First-principles data

Ca2Pb3O8 in C2/m, #12 by r2SCAN => static dielectric constant 11.2